First-principles data

ordered Hf0.5Zr0.5O2 in Pc, #7, complex of a H interstitial and a Sc-on-Hf substitution (H_{i}–Sc_{Hf}), polar orthorhombic phase, Hf and Zr in alternate (001) planes, charge +1, spin 1/2, about C1 symmetry, nucleus: Sc with 7 O at 2.05 to 2.32 Å and 1 H at 2.28 Å, part of the defect, 2.15 Å from the atom with the most spin
functional: DFT-HSE06
remark: transition-metal guests' couplings missed their lab check
isotropic ⁴⁵Sc hyperfine coupling a: -15.3 MHz
axial ⁴⁵Sc hyperfine coupling b (A∥ = a + 2b): -0.31 MHz

HfSiO4 in I41/amd, Sc on Hf's site, charge 0, spin 1/2, about C1 symmetry, nucleus: Sc with 8 O at 2.08 to 2.71 Å, part of the defect, 2.71 Å from the atom with the most spin
functional: PBEsol on HSE06 geometries
remark: transition-metal guests' couplings missed their lab check; a lower, rearranged state exists
isotropic ⁴⁵Sc hyperfine coupling a: -3.84 MHz
axial ⁴⁵Sc hyperfine coupling b (A∥ = a + 2b): 0.73 MHz